DFT results

[PET-OMAD-S (machine-learned potential)] Be (P6_3/mmc): compression modulus = 119 GPa; vs experiment: bulk modulus 110 GPa (hcp, 298 K, annealed)